## Mn11Si5 in Pm-3m
r²SCAN results
modulus of rigidity: 101 GPa
tensile modulus: 261 GPa
Poisson's ratio σ: 0.30
calculated density: 6.96 g/cm3
B: 214 GPa
universal anisotropic index: 1.2